{"formula": "bare Ir(111)", "case": "surface Ir atom (bonded to 9 Ir, and to N of the adsorbate; 0.1 Å above the adsorbate-free surface's top heavy atom; one of 2 alike) beside the adsorbed product of the step NH2* → NH* + H* (earlier: NH2 is adsorbed alone), coverage 0.98 per nm²", "xc": "r²SCAN ΔSCF on r²SCAN+rVV10 geometries", "remark": "the product may have lower forms", "BE(Ir 4f7/2) relative to the Fermi edge with single-line experimental calibration [eV]": 60.62, "Ir 4f7/2 binding energy shift relative to the substrate peak [eV]": -0.19, "initial-state component of the Ir 4f7/2 binding energy shift with respect to the substrate line [eV]": -0.24, "final-state contribution to the Ir 4f7/2 core-level shift relative to the substrate peak [eV]": 0.05}